Computed values

According to WC, Zn5Ga (P-6m2) (-3% uniaxial strain along [1-100]) (remark: doubtful: the k-mesh, or the interpolation on it, may be too coarse) has a density of states within about 0.2 eV of the Fermi energy of 0.259 states/eV per atom.
According to DFT (PBE), BaSrPb2O6 (#123) (remark: doubtful) has a density of states within about 0.2 eV of the Fermi energy of 0.170 states/eV per atom.
According to vdW-DF, TaNbAsP (#44) (under biaxial strain of +0.75% in the (001) plane) (remark: doubtful: the average over energy may be far from the value at the Fermi level itself, and can even change the other way) has a density of states within about 0.2 eV of the Fermi energy of 0.169 states/eV per atom.
According to DFT (r2SCAN), TiTaC2 (C2/m) (+0.75% uniaxial strain along [001]) has a density of states within about 0.2 eV of the Fermi energy of 0.274 states/eV per atom, a ΔE vs. the undeformed cell of 0.922 meV atom⁻¹ and a stress along the uniaxial loading direction (positive for tension) of 3.884 GPa.
At the PBEsol+U level, rutile CrO2 (P42/mnm) shows a density of states within about 0.2 eV of the Fermi energy of 0.133 states/eV per atom, a spin polarization near E_F of 100 % and a highest spin magnetic moment among all atomic sites of 2.337 μB.
At the DFT-LDA level, MgFeO2 (#166) (+3% [1-100] uniaxial strain, lateral dimensions fixed) shows a density of states within about 0.2 eV of the Fermi energy of 0.467 states/eV per atom, an average v_F of 1.885 10⁵ m/s, a spin polarization near E_F of -99.99 % and a highest spin magnetic moment among all atomic sites of 3.655 μB.
At the DFT-LDA level, CoPt2Ni (#156) (under biaxial strain of +3% in the (0001) plane) shows a density of states within about 0.2 eV of the Fermi energy of 1.196 states/eV per atom, an average v_F of 2.955 10⁵ m/s, a spin polarization near E_F of -62.31 % and a highest spin magnetic moment among all atomic sites of 1.922 μB.
According to DFT (PBEsol), BaNb3O6 (#160) (+1% [0001] uniaxial strain, lateral dimensions fixed) has a density of states within about 0.2 eV of the Fermi energy of 0.366 states/eV per atom, a ΔE vs. the undeformed cell of 1.444 meV atom⁻¹ and a stress along the uniaxial loading direction (positive for tension) of 3.672 GPa.
According to PBE+rVV10L, CdInTeSe (#123) (+4.5% [110] uniaxial strain, lateral dimensions fixed) has a density of states within about 0.2 eV of the Fermi energy of 0.238 states/eV per atom and an average v_F of 10.78 10⁵ m/s.
According to DFT (PBEsol), MoReS4 (#187) has a density of states within about 0.2 eV of the Fermi energy of 0.546 states/eV per atom, a spin polarization near E_F of 14.01 % and a highest spin magnetic moment among all atomic sites of 0.332 μB.
According to DFT (PBE), PtCu (#38) has a density of states within about 0.2 eV of the Fermi energy of 0.805 states/eV per atom and an average v_F of 4.591 10⁵ m/s.
At the DFT (PBE) level, hcp Ta shows a density of states within about 0.2 eV of the Fermi energy of 1.302 states/eV per atom and a total energy with respect to the body-centered cubic phase of 275.6 meV atom⁻¹.